Simulation summary

| Formula | Space group | System | Theory | Result |
|---|---|---|---|---|
| Mg₂NbN₃ | No. 15 | - | G0W0@r2SCAN (with r2SCAN's spin-orbit coupling added) | computed G0W0+SOC direct band gap 2.54 eV; computed E_g,dir − E_g (G0W0+SOC) 0.54 eV |
| BeCdSn2P4 | I-4 | - | r2SCAN+rVV10 | mass density 4.49 g/cc; E_compound − E_competing phases 24 meV atom⁻¹; cohesive energy per atom 3.50 eV/atom |
| La₄ZnSe₃ | No. 139 | - | r2SCAN+rVV10 | mass density 6.22 g/cc; E_compound − E_competing phases 14 meV atom⁻¹; cohesive energy per atom 5.11 eV/atom; electronic density of states at the Fermi level N(E_F) 0.46 per eV per atom |
| Y2O2Te | I4/mmm | - | DFT-HSE06 | magnetic moment per atom 0.0 μB per atom |
| Ni5Rh6 | P-1 | - | r2SCAN+rVV10 | computed electronic band gap 0.0 eV |
| Zr2SbN2 | P63/mmc | - | DFT-r2SCAN | enthalpy of formation -1.5 eV/atom |
| Ta₅N₆ | No. 193 | (11-20) slab | DFT-PBEsol | surface energy per unit area 2.5 J m-2 |
| stannite Cu2CdSiTe4 | I-42m | (001) surface | r2SCAN+rVV10 | electron affinity at the semilocal level 3.74 eV; IE (semilocal DFT) 4.61 eV |
| Ca₂Mg₂Al₁₅ | No. 166 | (10-11) slab | DFT-r2SCAN | WF 3.9 eV |
| Fe2Pt3Al | P4/mmm | - | DFT-r2SCAN | average surface energy γ_avg of the Wulff particle 1.73 J m-2; equilibrium crystal shape (ECS) flatness 1.04; Wulff shape elongation 1; equilibrium morphology sphericity 0.91; energy of formation of a 5 nm nanocrystal -0.384 eV/atom |
| CaPt3O6 | Cmmm | - | the study of doping limits (r2SCAN, against HSE06's band edges) | n-type Fermi-level pinning position below the conduction band edge -0.113 eV; p-type doping limit above the VBM -1.14 eV |
| Pr₂Mo₂C₃ | No. 14 | neutral vacant C site (Va_{C}), C-rich | DFT-r2SCAN | defect formation enthalpy ΔH_f 2.0 eV |
| Ta₃Ga₂N | No. 213 | (221) slab | DFT-PBEsol | surface energy per unit area 2.1 J m-2 |
| Mg3ZnO4 | Pm-3m | (310) surface | DFT-r2SCAN | surface energy per unit area 1.5 J m-2 |
| wolframite-type scandium orthotantalate | No. 13 | (010) slab | r2SCAN+rVV10 | electron affinity at the semilocal level 2.77 eV; IE (semilocal DFT) 7.43 eV |
| Ge3SiO8 | P3221 | interstitial Na | the study of a defect (r2SCAN, against HSE06's band edges, with one trapped carrier's self-interaction removed) | defect formation energy E_f (E_F at midgap, most favorable chemical potentials) -0.34 eV; interstitial formation energy at mid-gap (elemental reference) -2.33 eV |
| Zn₃TeS₂ | No. 9 | - | DFT-r2SCAN | hydrogenic donor binding energy 25.6 meV; a_B* of a hydrogen-like donor 29.2 Å; static permittivity ε_s in the screened Coulomb potential of a point charge 9.6 |
| NaSnN | No. 186 | - | HSE06+D3 | computed minimum direct energy gap 2.49 eV; computed SOC-corrected band gap 1.98 eV; mass density 5.25 g/cc; E_compound − E_competing phases 17 meV atom⁻¹ |
| LaSbS₃ | No. 19 | - | DFT-HSE06 | computed electronic band gap 2.1 eV |
| trigonal platinum dibismuthide | No. 157 | - | rev-vdW-DF2 | enthalpy of formation -0.2 eV/atom |
| La₂Ni₄CuGe₃ | No. 99 | - | DFT-r2SCAN | enthalpy of formation -0.5 eV/atom |
| Ag₅Zn₈ | No. 217 | (100) slab | DFT-r2SCAN | surface energy per unit area 1.1 J m-2 |
| K₃TcN₃ | No. 14 | - | DFT-HSE06 | computed minimum direct energy gap 2.43 eV |
| Mn3Ni5 | Cmmm | - | DFT-r2SCAN | enthalpy of formation -0.2 eV/atom |